First-principles data

crystal; symmetry; method; mean atomic volume [Å3/atom]
SrRhGa3; I4mm; PET-MAD-S 1.6 (machine-learned potential); 20
Cu2SnTe3; Cm; r2SCAN; 29